Calculated properties

Crystal & Space group & Theory & Remark & Harmonic average of the effective mass of holes over crystal directions [m_e] \\
\hline
SbP3Se6 & P21/m & r2SCAN+D3(BJ) & - & 0.521 \\
C$_2$H$_7$N$_3$Se$_2$ & No. 2 & r2SCAN+D3(BJ) & doubtful: two programs disagree under rVV10 & 2.745 \\
MgGe$_3$S$_2$Se$_2$ & No. 166 & LDA & - & 0.182 \\
ordered K$_{0.4}$Li$_{0.6}$Br & No. 12 & WC & - & 1.178 \\